Calculated properties

| Crystal | Symmetry | Case | Theory | Result |
|---|---|---|---|---|
| Se₃SrTl₄ | I4/mcm | - | r²SCAN+rVV10 | electron effective mass 0.20 m_e |
| BiIO₂Sr | Cmcm | temperature: 300 | PET-MAD, anharmonic (SCPH), static frequency at 300 K, on a structure that the potential relaxed and DFT didn't | static frequency of the lowest optical mode at Γ at 300 K by SCPH in a learned potential 52 cm⁻¹ |
| AlNaO₄Si | Cc | - | r2SCAN | magnetic moment 0.00 μB/atom |
| Be₈Cu₃Mo | P3m1 | - | r2SCAN | magnetic moment 0.00 μB/atom |
| F₇YZr | P2₁/m | - | r2SCAN | density 3.71 g/cm³; energy above competing phases 19 meV/atom; cohesive energy 6.00 eV/atom |
| Ba₂Br₂CuS₂ | I4/mmm | - | r²SCAN+rVV10 | formation energy -1.89 eV/atom |
| ordered ScSBr₀.₅Cl₀.₅ | Pmm2 | - | a relaxation time of 10 fs in r²SCAN with spin-orbit coupling | peak power factor with electrons at 600 K for 10 fs 54.5 μW/(cm K²); peak power factor with holes at 600 K for 10 fs 15.2 μW/(cm K²) |
| GeO₄Sr₂ | P2₁/c | - | r2SCAN | electron effective mass 0.42 m_e |